First-principles data

- MgCu3S2TeSe in Pm: r²SCAN Cu-site bond length averaged over the 4 nearest neighbours 2.364 Å
- SnCuO2 in P2_1/m: r²SCAN Cu-site bond length averaged over the 4 nearest neighbours 2.055 Å
- CuAl2S3I in Cm: HSE06 Cu-site bond length averaged over the 4 nearest neighbours 2.425 Å
- Sn2GeCuSe4 in Pm: r2SCAN+rVV10 Cu-site bond length averaged over the 4 nearest neighbours 2.401 Å